Calculated properties

CdZnTe$_2$ (P3m1, #156), In substitutional on Cd (site 2 of 3), 11.1% In by HSEsol (remark: doubtful) → total spin magnetic moment of the cell 0.500 μB, maximum local spin moment 0.129 μB
zinc-blende SiC, Mn substitutional on Si, 1 in 16 by r2SCAN+rVV10 → total spin magnetic moment of the cell 3 μB, maximum local spin moment 2.780 μB
PdF4 (I41md), Ir substituting for Pd, 1 in 8 by PBEsol → total spin magnetic moment of the cell 1 μB, maximum local spin moment 0.558 μB
In4P3Sb (P1), Sn substituting for Sb, 1 in 4 by r2SCAN+D3(BJ) (remark: doubtful: the moment doesn't fit the electron count, so bands are partly filled on this k-mesh) → total spin magnetic moment of the cell 0.667 μB, maximum local spin moment 0.106 μB
Pt$_5$Ti$_5$Ge$_3$Si$_2$ (R3m, #160), Au substitutional on Pt (site 2 of 5), 6.67% Au by BLYP (remark: doubtful) → total spin magnetic moment of the cell 0.988 μB, maximum local spin moment 0.246 μB
SrSiO$_3$ (Pna2$_1$, #33), Sb substitutional on Si, 1 in 8 by r²SCAN → total spin magnetic moment of the cell 1 μB, maximum local spin moment 0.282 μB
SiBiTe$_3$, neutral Te on the Bi site in a sheet, 30-atom cell by mTASK → total spin magnetic moment of the cell 1 μB, maximum local spin moment 0.367 μB
ZrGeO$_4$ (C2/c, #15), Ag substitutional on Zr, 1 in 4 by r²SCAN → total spin magnetic moment of the cell 1 μB, maximum local spin moment 0.318 μB